* Y4Rh3Au in P4/mmm, neutral vacancy on the yttrium sublattice (VY) (14-fold site), supercell size: 32 atoms, reference: pure elements: r2SCAN+SOC (remark: doubtful: it includes the strain energy of another functional's geometry) formation energy 3.20 eV
* Au2AgSn in P4/mmm, neutral vacancy on the gold sublattice (VAu), supercell size: 32 atoms, reference: pure elements: HSE06 (remark: doubtful: it includes the strain energy of another functional's geometry) formation energy 0.57 eV
* strontium thioaluminate (SrAl2S4) in Cccm, neutral vacancy on the aluminum sublattice (VAl), supercell size: 28 atoms, reference: pure elements: PET-OMat-S+D3(BJ) (machine-learned potential) formation energy 5.30 eV
* CrSnO2 in P63/mmc, neutral Sn vacancy, 32-atom cell, from the pure elements: PBEsol formation energy 0.53 eV
* ordered Sn0.0625Si0.9375 in P3m1, neutral vacancy on the silicon sublattice (VSi) (site 8 of 15), 64-atom simulation cell, Sn-rich chemical potentials: MS-PBEl (remark: doubtful: it includes the strain energy of another functional's geometry) formation energy 3.61 eV
* InGa3Al3N7 in R3m, neutral vacancy on the nitrogen sublattice (VN) (site 2 of 7), supercell size: 42 atoms, reference: pure elements: HSE06 (remark: doubtful: it includes the strain energy of another functional's geometry) formation energy 3.63 eV
* MgLa2CoC in P4/mmm, neutral Co vacancy, 30-atom cell, from the pure elements: PBEsol formation energy 3.37 eV
* CuZnCr4S8 in I-4m2, neutral sulfur-on-chromium antisite (SCr), supercell size: 28 atoms, reference: pure elements: PBEsol formation energy 2.82 eV
* Mg2Cd5ZnS8 in Cm, neutral H interstitial, 32-atom cell, from the pure elements: r2SCAN+D4 formation energy 2.35 eV
* CaGaAlS4 in Cmcm, neutral vacancy on the aluminum sublattice (VAl), supercell size: 56 atoms, reference: pure elements: PBEsol formation energy 6.05 eV
* U2O2Te in I4/mmm, neutral vacancy on the uranium sublattice (VU), supercell size: 25 atoms, reference: pure elements: PET-OMat-S (machine-learned potential) formation energy 0.24 eV
* ordered AlP0.5As0.25Sb0.25 in I-4, neutral vacancy on the phosphorus sublattice (VP) (site 1 of 2), supercell size: 40 atoms, reference: pure elements: r2SCAN formation energy 3.79 eV
* ordered VMn2Ge0.5Si0.5 in P4/mmm, neutral vanadium-on-germanium antisite, supercell size: 32 atoms, reference: pure elements: MACE-MPA-0 (machine-learned potential) formation energy -0.08 eV
* As2SSe2 in P-1, neutral S-on-As antisite (next to 3 Se), 50-atom cell, from the pure elements: rVV10 formation energy 0.63 eV
* AgS2 in Cc, neutral silver-on-sulfur antisite (AgS) (site 4 of 4), 36-atom simulation cell, S-rich chemical potentials: HSE06 (remark: doubtful: it includes the strain energy of another functional's geometry) formation energy 1.83 eV
* Mn2Fe3PtNi2 in Pm, neutral Fe-on-Pt antisite, 32-atom cell, from the pure elements: PBEsol (remark: doubtful: the cells may be in different spin or electronic states, so their differences needn't come from the stated change) formation energy 0.20 eV
* CsVI3 in P6_3/mmc, neutral interstitial vanadium, supercell size: 30 atoms, reference: pure elements: PET-OMat-S+D3(BJ) (machine-learned potential) (remark: not the ground state) formation energy 2.82 eV
* ordered Ge0.375Si0.625 in I-42m, neutral germanium-on-silicon antisite (GeSi) (next to 3 Ge and 1 Si), 64-atom simulation cell, Ge-rich chemical potentials: LDA (remark: doubtful: it includes the strain energy of another functional's geometry) formation energy -0.02 eV
* Ba2YAuO6 in Fm-3m, neutral Y vacancy, 40-atom cell, from the pure elements: PBEsol formation energy 12.24 eV
* Ti2Te in I4/mmm, neutral vacancy on the titanium sublattice (VTi), 27-atom simulation cell, Ti-rich chemical potentials: PBEsol formation energy 1.28 eV
* BaSi6 in Cmcm, neutral B interstitial, 28-atom cell, Si-rich: r2SCAN formation energy 1.67 eV
* Ba5As2 in P-1, neutral Ba vacancy (4-fold site), 28-atom cell, As-rich: PBEsol formation energy 0.12 eV
* Ti3Mo2Pt in P4/mmm, neutral hydrogen at an interstitial site (H_i), supercell size: 24 atoms, reference: pure elements: OFR2 (remark: doubtful: it includes the strain energy of another functional's geometry) formation energy -0.38 eV
* CaSc2In9 in P4/mmm, neutral calcium-on-scandium antisite (CaSc), supercell size: 24 atoms, reference: pure elements: r2SCAN formation energy 0.04 eV
* ZnBi2F12, neutral F vacancy (site 3 of 6) in a sheet, 30-atom cell, from the pure elements: PBEsol formation energy 1.75 eV
* NbSn5 in Pmma, neutral oxygen at an interstitial site (O_i), 24-atom simulation cell, Sn-rich chemical potentials: MACE-MPA-0 (machine-learned potential) (remark: doubtful: it relaxed to a cell whose proportions differ from the given one's by over 8%) formation energy -2.21 eV
* BaIrAlO6 in P312, neutral Ar interstitial, 54-atom cell, from the pure elements: r2SCAN+D3(BJ) formation energy 2.17 eV
* Cd3HgZn3S7 in R3m, neutral vacancy on the cadmium sublattice (VCd) (site 2 of 3), supercell size: 42 atoms, reference: pure elements: r2SCAN+D3(BJ) (remark: doubtful: it includes the strain energy of another functional's geometry) formation energy 4.05 eV
* Au3Ag2In in P-6m2, neutral vacancy on the indium sublattice (VIn), supercell size: 24 atoms, reference: pure elements: vdW-DF-cx (remark: doubtful: it includes the strain energy of another functional's geometry) formation energy 0.28 eV
* Fe2SnBiO6 in R3, neutral bismuth-on-tin antisite (BiSn), supercell size: 40 atoms, reference: pure elements: HSE06 (remark: not the ground state; doubtful: it includes the strain energy of another functional's geometry) formation energy 0.26 eV
* Sr2InRh3Sn4 in P-4m2, neutral Sn vacancy (site 2 of 3), 30-atom cell, from the pure elements: HSE06 (remark: doubtful: it includes the strain energy of another functional's geometry) formation energy 2.44 eV
* Nb2RhCo2 in P4/mbm, neutral niobium-on-rhodium antisite (NbRh), supercell size: 30 atoms, reference: pure elements: TM (remark: doubtful: it includes the strain energy of another functional's geometry) formation energy 0.83 eV